We ran r²SCAN on a V4CaO11(010) slab [#63] and found that its surface energy is 0.34 J/m².
We ran Boltzmann equation in the hybrid HSE06 on FeNaS2 [#33] (temperature: 300) and found that its phonon ⟨Γ/ω⟩ at room temperature (HSE06, BTE) is 5.00 % and its fractional contribution of the wave-like channel to κ_ph at room temperature (BTE, HSE06 force constants) is 17.00 %.
When Ba2SiO3(CN2) [R-3c] (no spin) is calculated with PBE0, the atomic volume is 18.6 Å³/atom.
We ran Boltzmann equation in PET-MAD, on a structure that the potential relaxed and DFT didn't on TiBeCu2Se4 [#111] (temperature: 300) and found that its off-diagonal share of the lattice thermal conductivity at room temperature in an MLIP-based BTE calculation is 1.00 %, its four-phonon scattering fraction for heat-carrying phonons at room temperature (BTE, MLIP) is 11.4 %, its Λ_50 at room temperature (phonon BTE, MLIP) is 82.5 nm, its phonon thermal conductivity along a at room temperature from the BTE with MLIP force constants is 5.28 W m-1 K-1, its κ_L along b at room temperature (BTE, MLIP) is 5.28 W m-1 K-1 and its c-axis lattice thermal conductivity at room temperature from the Boltzmann transport equation with a machine-learned potential is 6.87 W m-1 K-1.
When Pb4HfSn3O12 [R3] is calculated with r2SCAN+rVV10, the ρ is 7.87 g/cm³, the decomposition energy ΔE_d (compound minus competing phases) is 57 meV per atom and the energy of cohesion is 5.11 eV/atom.
When IrSc3 [#63] is calculated with optB86b-vdW, the ρ is 6.53 g/cm³, the decomposition energy ΔE_d (compound minus competing phases) is 62 meV per atom and the N(E_F) is 1.04 per eV per atom.
We ran r2SCAN+rVV10 on the (10-10) surface of LiBeP [P63mc] and found that its surface energy is 0.83 J/m².
We ran r²SCAN on half-Heusler AlLiSi and found that its lattice contribution to the thermal conductivity at room temperature, maximized over direction (Boltzmann equation, r2SCAN functional) is 20.19 W m-1 K-1.
When Sn7Ba4K2Sb2O24 [#2] is calculated with r²SCAN, the ρ is 5.50 g/cm³, the decomposition energy ΔE_d (compound minus competing phases) is 58 meV per atom and the energy of cohesion is 4.81 eV/atom.
When BS [C2/m] is calculated with rev-vdW-DF2, the magnetization M is 0.00 μ_B/atom.
When TiSc3B8 [#191] is calculated with r²SCAN, the G is 219 GPa and the elastic modulus is 488 GPa.
We ran derived from AMSET without the carriers' screening of phonons (r2SCAN's bands fitted to HSE06's, with spin-orbit coupling), and from the phonons' Boltzmann equation (r2SCAN+rVV10) on CuSbTe2 [#62] (temperature: 300) and found that its maximum n-type thermoelectric figure of merit at 600 K (κ_L scaled from 300 K) is 1.56.
We ran DD-r2SCANH with spin-orbit coupling on CuPN2 [R-3m] and found that its DD-r²SCANH direct–fundamental gap difference E_g,dir − E_g is 0.35 eV.
We ran r2SCAN+rVV10 on Y4Sb3Te5 [#25] and found that its ρ is 6.67 g/cm³, its decomposition energy ΔE_d (compound minus competing phases) is 30 meV per atom, its energy of cohesion is 4.52 eV/atom and its N(E_F) is 0.15 per eV per atom.
When MoDyO3 [#62] is calculated with r2SCAN+U (remark: 4f moments left out), the magnetization M is 0.00 μ_B/atom.
We ran r2SCAN+U on Ti2MnCu2O8 [#5] and found that its bulk modulus K is 145 GPa.
When Ru2Ni2La2PbSrO12 [#1] is calculated with HSE06, the theoretical E_gap is 2.18 eV.
When AlBiLaSr2O4 [#129] is calculated with r²SCAN, the difference in reflectivity between polarization directions at a wavelength of 633 nm is 33 points, the ⟨ε_2^inter⟩ (λ = 800–2500 nm) is 0.0, the mean absorption cross section per unit volume of a small sphere in water at wavelengths from 700 to 1350 nm is 33.4 μm² per μm³ and the mean absorption cross section per unit volume of a small sphere in water at wavelengths from 400 to 700 nm is 5.0 μm² per μm³.
We ran Boltzmann equation in PET-OMat, on a structure that the potential relaxed and DFT didn't on V2Mg5Na3O7F3 [#123] (temperature: 300) and found that its off-diagonal share of the lattice thermal conductivity at room temperature in an MLIP-based BTE calculation is 10.21 %, its four-phonon scattering fraction for heat-carrying phonons at room temperature (BTE, MLIP) is 13.5 %, its Λ_50 at room temperature (phonon BTE, MLIP) is 8.9 nm, its phonon thermal conductivity along a at room temperature from the BTE with MLIP force constants is 9.49 W m-1 K-1, its κ_L along b at room temperature (BTE, MLIP) is 9.49 W m-1 K-1 and its c-axis lattice thermal conductivity at room temperature from the Boltzmann transport equation with a machine-learned potential is 3.29 W m-1 K-1.
We ran r²SCAN on Pt2LaLiO4 [#131] and found that its formation enthalpy is -1.84 eV/atom.
We ran r²SCAN on WTe7O24 [#2] and found that its magnetization M is 0.00 μ_B/atom.
We ran r2SCAN+rVV10 on Cs5SnBi2P [Pnma] and found that its formation enthalpy is -0.54 eV/atom.
When V2CaO6 [#15] is calculated with r2SCAN+U, the G is 17 GPa and the elastic modulus is 43 GPa.
We ran HSE06 on GaPtTiLi [#119] and found that its ρ is 9.24 g/cm³ and its decomposition energy ΔE_d (compound minus competing phases) is 292 meV per atom.